Computed values

r²SCAN predicts that α-B has a lattice constant a of 4.899 Å, a lattice constant c of 12.51 Å, a density of 2.485 g/cm³, a mean distance to the nearest neighbour of 1.720 Å and a shortest distance between two atoms of 1.667 Å. In experiments on it, a = 4.908, c = 12.567 Å (α-rhombohedral). In experiments on B (β-rhombohedral, R-3m), the density is 2.34 g/cm³ (grown with N2, under 0.2 wt% N).

r²SCAN gives germanium substituting for arsenic (next to 3 Ga and 1 In) in InGa3As3Sb [No. 156] (substituted fraction x = 1/12) a lattice constant a of 4.142 Å, a lattice constant c of 13.81 Å, a mean distance from the doped site to its 4 nearest neighbours of 2.483 Å and a change in volume per atom of -0.456 %.

r²SCAN predicts that lead substituting for tin in MgMnSn [No. 129] (substituted fraction x = 1/8) has a lattice constant a of 4.313 Å, a lattice constant c of 6.875 Å, a mean distance from the doped site to its 9 nearest neighbours of 2.975 Å and a change in volume per atom of 0.567 %.

r²SCAN predicts that In substituting for Al (5-fold site) in YAg2Al2 [Cmme] (1 in 12) has a lattice constant a of 6.036 Å, a lattice constant b of 6.077 Å, a lattice constant c of 10.93 Å, a mean distance from the doped site to its 5 nearest neighbours of 2.719 Å and a change in volume per atom of 1.432 %.

r²SCAN predicts that YCu2Si2 [No. 69] has a lattice constant a of 5.602 Å, a lattice constant b of 5.607 Å, a lattice constant c of 9.918 Å, a density of 5.803 g/cm³, a mean distance to the nearest neighbour of 2.497 Å and a mean distance from Y to its 16 nearest neighbours of 3.106 Å.

r²SCAN gives N substituting for O (3-fold site) in Mg3ZnSi2O8 [R-3m] (1 in 16) a lattice constant a of 5.762 Å, a lattice constant c of 13.87 Å, a mean distance from the doped site to its nearest neighbour of 1.726 Å and a change in volume per atom of 0.772 %.

r²SCAN gives antimony substituting for vanadium in SrVO3 [No. 11] (substituted fraction x = 1/6) a lattice constant a of 6.020 Å, a lattice constant b of 3.971 Å, a lattice constant c of 6.919 Å, a mean distance from the doped site to its 5 nearest neighbours of 2.140 Å and a change in volume per atom of 1.925 %.

r²SCAN+D3(BJ) predicts that LuScS2Br2 [No. 25] has a lattice constant a of 3.841 Å, a lattice constant b of 5.177 Å, a lattice constant c of 8.009 Å, a density of 4.629 g/cm³, a mean distance to the nearest neighbour of 2.632 Å and a mean spacing of the layers of 8.009 Å.